We ran r²SCAN with HSE06 band edges on the N_O defect in scandium tungsten oxide (Sc2WO6) [P4_2/mnm, tetragonal] (8j position, fractional coordinates 0.31, 0.31, 0.35, at the defect's most favourable allowed chemical potentials) and found that its formation energy with Fermi level in mid gap is 2.43 eV.
When Sb4(P2Se6)3 [P2_1/c, monoclinic] is calculated with HSE, the calculated layer band gap is 2.33 eV.
We ran r²SCAN with HSE06 band edges on the Si_Ga defect in lithium gallium tungsten oxide (LiGaW2O8) [P2/c, monoclinic] (remark: further charges may be stable) and found that its zero phonon line (hole capture at charge 0) is 3.76 eV, its relaxation energy (hole capture at charge 0) is 0.93 eV, its mean phonon energy (hole capture at charge 0) is 78 meV, its lower bound on the Huang Rhys factor (hole capture at charge 0) is 11.9, its classical barrier to nonradiative capture (hole capture at charge 0) is 2.15 eV and its emission peak if radiative (hole capture at charge 0) is 2.83 eV.
When the F_O defect in strontium tin oxide (SrSnO3) [Imma, orthorhombic] (4e (0, 0.25, 0.93)) is calculated with r²SCAN with HSE06 band edges (remark: further charges may be stable; The perfect crystal gains by a distortion that a defect or a carrier set off in another calculation, so it is probably unstable at 0 K, and these numbers are for the undistorted form), the transition level above valence band (+1/0) is 3.45 eV and the transition level below conduction band (+1/0) is 0.02 eV.
We ran r²SCAN+rVV10 on the (1 1 0) facet of aluminum chloride (AlCl3) [C2/m, monoclinic] (outermost layer Cl, subsurface Cl and Al) and found that its surface energy is 0.30 J/m².
We ran r²SCAN on the V_O× defect in NaNd(SO4)2 [P-1, triclinic] (Wyckoff position 2i (0.25, 0.25, 0.62), O-rich limit) and found that its unrelaxed formation energy is 3.38 eV and its change of net moment without 4f moments is 0.0 μB.
When Zn vacancy in ZnSe2O5 [Pbcn] (in equilibrium with the phases into which the crystal would decompose) is calculated with r²SCAN with HSE06 band edges, the formation energy with Fermi level at valence band top (charge +2) is 2.33 eV, the formation energy with Fermi level at valence band top (charge 0) is 3.73 eV and the formation energy with Fermi level at valence band top (charge -2) is 5.14 eV.
We ran HSE on the Cd_Na defect in sodium cadmium uranium nitride (Na4CdU3N8) [R-3m, rhombohedral] (site at 0 0 0, multiplicity 3, Wyckoff letter a) and found that its transition level above valence band (+1/0) is 1.63 eV and its transition level below conduction band (+1/0) is 0.64 eV.